Simulation summary

Formula  Space group  Case  Functional  Remark  Result
bare tungsten(110)  -  (tert-butylimido)tris(dimethylamido)tantalum adsorbed on a full inhibitor layer of butanethiol (bound by BuSH → C4H9* + S* + ½ H2; 2.7 per nm²), A = 1.48 nm² per cell  r²SCAN+rVV10  -  shortest distance from the molecule's Ta to an inhibitor's H 3.18 Å; height of the precursor's Ta above the undisturbed layer's top heavy atom 2.7 Å; net Bader charge of the adsorbed molecule 0.01 e
gallium phosphide GaP  F-43m, cubic  Sb_P at the (110) APB, after shear displacement parallel to the boundary plane, starting from the ideal structure, defect charge q = 0  HSE06 on r²SCAN geometries (VASP)  not checked against measurements; the reference site may not be converged  segregation energy (on the site nearest the fault plane, negative if bound) -0.187 eV